{"formula": "Sc5ZrN4", "sg": "C2/m", "xc": "r²SCAN", "absorption of a small sphere in water (400 to 700 nm) [μm²/μm³]": 28, "absorption of a small sphere in water (700 to 1350 nm) [μm²/μm³]": 8.4}
{"formula": "MnS4V", "sg": "C2/m", "xc": "r2SCAN+rVV10", "absorption of a small sphere in water (400 to 700 nm) [μm²/μm³]": 14, "absorption of a small sphere in water (700 to 1350 nm) [μm²/μm³]": 5.7}